Simulation summary

With harmonic transition-state theory on r2SCAN+rVV10//rev-vdW-DF2, we obtain for the reaction Sc(MeCp)3* + H* → Sc(MeCp)2* + MeCpH* on Sc/Si-terminated ScSi(010) (axes c < a < b) (MeCpH: 1-methylcyclopentadiene) (remark: the same calculation in rev-vdW-DF2 missed its lab check on barriers; the saddle is only one stage's, and another may be higher; DFT didn't follow the whole path) a log₁₀(k_−1/s⁻¹), reverse step, per site with θ = 1 for each reacting adsorbate, T = 300 °C of -0.3.
Calculations on the surface reaction CH<sub>2</sub>CC_ads → CH<sub>2</sub>_ads + C2_ads at the Si/Ti-terminated (0001) surface of Ti<sub>5</sub>Si<sub>3</sub> with harmonic transition-state theory on rev-vdW-DF2 (remark: this method missed its lab check on barriers; the program warned about an electronic state; an adsorbed atom has sunk below the surface) yield a log₁₀(k_−1/s⁻¹), reverse step, per site with θ = 1 for each reacting adsorbate, T = 300 °C of -12.5.
With harmonic transition-state theory on r2SCAN+rVV10//rev-vdW-DF2, we obtain for the reaction SiI3OC(CH3)(CHC(CH3)(O))* → acac* + SiI3* on Ni/Si-terminated NiSi(010) (axes b < a < c) (acac: acetylacetonate) (remark: the same calculation in rev-vdW-DF2 missed its lab check on barriers; an adsorbate has partly split; it probably has a faster way to split; only an estimate, as no saddle converged) a log₁₀(k_−1/s⁻¹), reverse step, per site with θ = 1 for each reacting adsorbate, T = 300 °C of -5.8.
Calculations on AlH(CH<sub>3</sub>)<sub>2</sub>(ads) → AlH(CH<sub>3</sub>)(ads) + CH<sub>3</sub>(ads) on Al<sub>3</sub>Ta(110) (Al termination, Al precoverage 17.2 nm⁻²) (slab cell with a surface area of 1.4 nm²) with harmonic transition-state theory on rev-vdW-DF2 (remark: this method missed its lab check on clean surfaces' barriers; the surface itself rearranges; the barrier may be too high, as the path starts above the reactants' lowest state) yield a log₁₀(k_−1/s⁻¹), reverse step, per site with θ = 1 for each reacting adsorbate, T = 300 °C of 10.4.
With harmonic transition-state theory on rev-vdW-DF2, we obtain for SiH<sub>3</sub>Cl* dissociation into SiH<sub>2</sub>Cl* and H* on the Si-terminated (112) surface of tetragonal WSi<sub>2</sub> with 12.9 preadsorbed O atoms per nm² (slab cell with a surface area of 1.24 nm²) (remark: this method missed its lab check on clean surfaces' barriers; the surface itself rearranges; may include a further rebuilding of the surface) a log₁₀(k_−1/s⁻¹), reverse step, per site with θ = 1 for each reacting adsorbate, T = 300 °C of 0.9 and a log10 of the reactive sticking coefficient at 300 °C, neglecting site blocking by the layer of -10.1.
Calculations on the surface reaction H<sub>2</sub>O* → OH* + H* over Ir(211) in the presence of 1.6 adsorbed acac groups per nm² (1.82 nm² cell, acac: acetylacetonate) with harmonic transition-state theory on RPBE//rev-vdW-DF2 (remark: the layer has a lower arrangement that the search missed; counts from the reactant's rearranged layer; the top may be too high, as its layer is in a higher form than the reactant's; the search may have missed a lower arrangement of the layer) yield a log₁₀(k_−1/s⁻¹), reverse step, per site with θ = 1 for each reacting adsorbate, T = 300 °C of 0.0.
With harmonic transition-state theory on optB88-vdW//rev-vdW-DF2, we obtain for H loss from adsorbed Ni(CH<sub>2</sub>CHCH<sub>2</sub>) to give Ni(CH<sub>2</sub>CHCH)* and H* on the Al/Ni termination of NiAl(110) after preadsorption of 6.4 Al(CH<sub>3</sub>)/nm² (slab cell with a surface area of 0.94 nm²) (remark: the same calculation in rev-vdW-DF2 missed its lab check on clean surfaces' barriers; the layer rearranges into a higher form than its reference, and a lower one may exist; an adsorbed state may be short-lived) a log₁₀(k_−1/s⁻¹), reverse step, per site with θ = 1 for each reacting adsorbate, T = 300 °C of 9.8.
With harmonic transition-state theory on optB88-vdW//rev-vdW-DF2, we obtain for the reaction Al(CH3CH(CH2)CH3)* + H* → Al* + CH3CH(CH3)CH3* on Al/Cu-terminated η2-CuAl(001) (axes b < c < a) (remark: the same calculation in rev-vdW-DF2 missed its lab check on barriers) a log₁₀(k_−1/s⁻¹), reverse step, per site with θ = 1 for each reacting adsorbate, T = 300 °C of -0.7.